Calculations on the etch step *RuO2Cl + *Cl → RuO2Cl2(g) (the Ru is an adatom, and takes Cl from the terrace) on Ru(10-10) with 6.5 Cl/nm² on the terrace (in-plane supercell area: 0.92 nm2) with r2SCAN+rVV10 (remark: r2SCAN+rVV10's magnetism here may be an artefact) yield a ZPE correction to the reaction energy toward the non-interacting products of -0.04 eV.
With r2SCAN+rVV10, we obtain for the reaction Si-N + HBr → Si-Br + H-N of one molecule with one Si-N bond in Hf2Si2O5N2 in the amorphous state (one bond picked for low TS energy, r = 1.69 Å, attacked Si coordination: 3 O + 1 N, leaving N coordination: 1 Si + 3 Hf (95°, 97°, 138° to the bond)) (remark: a learned potential made the glass; the molecule splits at another bond first; the attacked bond doesn't fully break) a ZPVE contribution to the reaction energy ΔEr (w.r.t. the gas-phase reactant and guest-free glass) of 0.13 eV.
Calculations on the reaction In-O + HBr → In-Br + H-O of one molecule with one In-O bond in InGaZnO4 in the amorphous state (for cleavage of one typical In–O bond of length 2.2 Å, In center bound to 5 O, departing O bound to 2 Zn and 2 In, angles at O of 103°, 104° and 105° to the bond) with r2SCAN+rVV10 (remark: a learned potential made the glass; other bonds change too; the molecule falls apart with no barrier) yield a ZPVE contribution to the reaction energy ΔEr (w.r.t. the gas-phase reactant and guest-free glass) of 0.17 eV.
With r2SCAN+rVV10, we obtain for the etch step (*Ge)2(*SiCl)GeCl → the surface without it + GeCl2(g) (GeCl2 leaving, with its neighbour's Cl) on 2×1-reconstructed Si0.5Ge0.5(100) surface, one Cl per dimer atom (Ge site with starting neighbours Cl 2.16 Å, Ge 2.44 Å, Ge 2.45 Å, Si 2.47 Å, cell area 1.22 nm²) (remark: for the first to leave a perfect terrace; one random arrangement of the alloy) a ZPE correction to the reaction energy toward the non-interacting products of -0.11 eV.
With r2SCAN+rVV10, we obtain for the reaction In-O + H2S → In-SH + H-O of one molecule with one In-O bond in In2O3 in the amorphous state (at one 2.36 Å bond chosen for a low-lying TS, where the attacked In has 6 O neighbors and the leaving O has 4 In, at 93°, 93° and 134° to the bond) (remark: a learned potential made the glass; other bonds change too; the molecule falls apart with no barrier) a ZPVE contribution to the reaction energy ΔEr (w.r.t. the gas-phase reactant and guest-free glass) of 0.19 eV.
With r2SCAN+rVV10, we obtain for the reaction Zr-O + HBr → Zr-Br + H-O of one molecule with one Zr-O bond in Zr2Al2O7 in the amorphous state (scissile Zr–O bond of 2.17 Å, picked for low TS and product energy, attacked Zr bound to 7 O, leaving O bound to 1 Al and 2 Zr at angles of 99° and 138° to the bond) (remark: a learned potential made the glass; other bonds change too; the molecule falls apart with no barrier; the attacked bond doesn't fully break) a ZPVE contribution to the reaction energy ΔEr (w.r.t. the gas-phase reactant and guest-free glass) of 0.17 eV.
With r2SCAN+rVV10, we obtain for the etch step *ZrBr + HBr(g) → *ZrBr-Br + H (on 1 O), where Br is shared with Zr (HBr splitting its H-Br bond; once the site has reacted with 1 HBr) on clean m-ZrO2(-111) (in-plane supercell area: 1.33 nm2) (remark: other bonds change too; the product isn't quite the equation's) a zero-point correction to ΔEr, infinitely separated reactants to product of 0.14 eV.
With r2SCAN+rVV10, we obtain for the reaction SiH4 → SiH3* + H* (dissociative adsorption) on clean Ti(0001) (1.19 nm² simulation cell) (remark: other bonds change too; r2SCAN+rVV10's magnetism here may be an artefact) a change in the product's energy relative to the separated reactants on including ZPE of -0.05 eV.
Calculations on the etch step F2(g) → 2 F (together on a further Ge), with the surface's Ge-Ge parted (the first reaction of F2 near the Ge-Ge dimer bond of (*Ge)2(*GeH)GeF) on (2×1)-reconstructed Ge(100) surface with each dimer atom capped by a single H (lateral cell size: 1.28 nm²) with r2SCAN+rVV10 yield a zero-point term in the energy of reaction, referenced to the separated reactants of 0.04 eV.
Calculations on the reaction SiH2(g) → SiH2* (addition to dangling bonds; one Si atom bonds to the bare site) at a bare C atom on otherwise H-covered diamond(001)-2×1 (a neighbouring C bears H, 1.01 nm² cell) with r2SCAN+rVV10 (remark: a structure isn't fully relaxed) yield a change in the product's energy relative to the separated reactants on including ZPE of 0.15 eV.